{"formula": "gaseous HfF4(OH2)⁻", "case": "doublet, in loosely held pieces, anion of: aquatetrafluorohafnium", "xc": "ωB97X-D3(BJ)", "Hirshfeld charge on the Hf atom [e]": 0.50, "least positive Hirshfeld charge on one F atom [e]": -0.35, "most positive Hirshfeld charge on one F atom [e]": -0.33, "Hirshfeld spin population on the Hf atom": 0.92, "Hirshfeld spin population on each F atom": 0.02}
{"formula": "gaseous HfCp(NMe2)⁻", "case": "doublet, anion of: (cyclopentadienyl)(dimethylamido)hafnium", "xc": "ωB97X-D3(BJ)", "Hirshfeld charge on the Hf atom [e]": 0.02, "Hirshfeld charge on the cyclopentadienyl ligand [e]": -0.56, "Hirshfeld charge on the dimethylamido ligand [e]": -0.47, "Hirshfeld spin population on the Hf atom": 0.79, "Hirshfeld spin population on the cyclopentadienyl ligand": 0.21, "Hirshfeld spin population on the dimethylamido ligand": 0.00}
{"formula": "gaseous HfOF⁻", "case": "singlet, anion of: fluorooxohafnium", "xc": "ωB97X-D3(BJ)", "Hirshfeld charge on the Hf atom [e]": -0.05, "Hirshfeld charge on the O atom [e]": -0.60, "Hirshfeld charge on the F atom [e]": -0.35}
{"formula": "gaseous Hf(NCO)2⁺", "case": "doublet, cation of: bis(isocyanato)hafnium", "xc": "ωB97X-D3(BJ)", "Hirshfeld charge on the Hf atom [e]": 1.17, "Hirshfeld charge on each isocyanato ligand [e]": -0.09, "Hirshfeld spin population on the Hf atom": 0.96, "Hirshfeld spin population on each isocyanato ligand": 0.02}
{"formula": "gaseous HfEtCl⁻", "case": "doublet, anion of: chloro(ethyl)hafnium", "xc": "ωB97X-D3(BJ)", "Hirshfeld charge on the Hf atom [e]": -0.20, "Hirshfeld charge on the ethyl ligand [e]": -0.42, "Hirshfeld charge on the Cl atom [e]": -0.39, "Hirshfeld spin population on the Hf atom": 0.97, "Hirshfeld spin population on the ethyl ligand": 0.03, "Hirshfeld spin population on the Cl atom": 0.01}
{"formula": "gaseous HfF(NMe2)2⁺", "case": "singlet, cation of: bis(dimethylamido)fluorohafnium", "xc": "ωB97X-D3(BJ)", "Hirshfeld charge on the Hf atom [e]": 1.11, "Hirshfeld charge on the F atom [e]": -0.25, "Hirshfeld charge on each dimethylamido ligand [e]": 0.07}
{"formula": "gaseous HfF2Cl2", "case": "name: dichlorodifluorohafnium", "xc": "ωB97X-D3(BJ)", "Hirshfeld charge on the Hf atom [e]": 0.86, "Hirshfeld charge on each F atom [e]": -0.25, "Hirshfeld charge on each Cl atom [e]": -0.18}
{"formula": "gaseous HfCpMe2", "case": "name: (cyclopentadienyl)dimethylhafnium", "xc": "ωB97X-D3(BJ)", "Hirshfeld charge on the Hf atom [e]": 0.55, "Hirshfeld charge on the cyclopentadienyl ligand [e]": -0.07, "Hirshfeld charge on each methyl ligand [e]": -0.24, "Hirshfeld spin population on the Hf atom": 0.82, "Hirshfeld spin population on the cyclopentadienyl ligand": 0.14, "Hirshfeld spin population on each methyl ligand": 0.02}